Calculations on ScBiO₃ (space group Cc, #9) (biaxially strained by +3% in the (100) plane) with r2SCAN (remark: without LO-TO splitting) yield a maximum zone-center phonon frequency (no LO-TO splitting) of 634 cm^-1. With HSE06+D3(BJ), we obtain for NbO₂F (niobium dioxyfluoride) (space group Cc, #9) (remark: without LO-TO splitting) a maximum zone-center phonon frequency (no LO-TO splitting) of 1038 cm^-1. With DD-RSH-CAM, we obtain for Si₂ZrTiO₈ (space group Cmm2, #35) a computed smallest direct gap of 5.126 eV. With PBEsol, we obtain for HfPtCu₂ (space group P4/mmm, #123) a B0 of 174 GPa. Calculations on V₆GaSb (space group Pm3̄, #200) with r²SCAN+SOC yield a volume of 14.2 Å³/atom. Calculations on Ga₂Al₃N₅ (space group Imm2, #44) with r2SCAN yield a harmonic mean of the directional hole effective masses of 0.878 m₀. With PET-MAD-S 1.6 (machine-learned potential), we obtain for Na₄BaAs₂ (space group R3̄m, #166) an elastic modulus C44 of 16.75 GPa, an isotropic Poisson ratio (VRH) of 0.214, a longitudinal sound speed in the polycrystalline material of 3.998 km s⁻¹, a vt (polycrystal) of 2.412 km s⁻¹ and a θD from elastic constants of 264.7 K. With r²SCAN+D3(BJ), we obtain for Sb₄Se₃ (space group R3̄m, #166) a computed Eg of 0.00 eV. Calculations on CaMgC₃ (space group Pmn2₁, #31) with r²SCAN0 yield a computed smallest direct gap of 3.404 eV. Calculations on Ag2ZnSnS4 (space group I-42m) (+1% biaxial strain in the (001) plane) with WC yield an energy relative to the unstrained structure of 0.709 meV atom⁻¹ and an average in-plane stress (tensile positive) of 0.526 GPa. Calculations on InAlGaAs₂P (space group Cm, #8) with r2SCAN yield a harmonic mean of the directional hole effective masses of 0.197 m₀ and an E_mix (ref. InAl₂As₂P and InGa₂As₂P, both P3m1) of 1.926 meV atom⁻¹. With PBEsol, we obtain for Ag2Ga2SeSTe2 (space group P1) a vt (polycrystal) of 1.806 km s⁻¹ and a θD from elastic constants of 204.2 K. Calculations on Hg₂ZnSSe₂ (space group P3m1, #156) with r2SCAN yield a volume of 26.0 Å³/atom. Calculations on Pb₃CdSSe₃ (space group Imm2, #44) (biaxially strained by +1% in the (001) plane) with r²SCAN+rVV10 (remark: without LO-TO splitting) yield a maximum zone-center phonon frequency (no LO-TO splitting) of 222 cm^-1. Calculations on Ag₂CdTiSe₂Te₂ (space group Fmm2, #42) with r2SCAN yield a crystal density of 5.572 g/cc, a mean nearest-neighbour distance of 2.560 Å, a lattice constant a of 8.624 Å, a cell parameter along the b axis of 8.852 Å, a cell length c of 12.32 Å and a ⟨d⟩ from the Ti site to its 4 NNs of 2.518 Å. With GLLB-SC, we obtain for Ruddlesden-Popper Ba2SnO4 (space group I4/mmm) (+4.5% uniaxial strain along [100]) a computed smallest direct gap of 5.357 eV.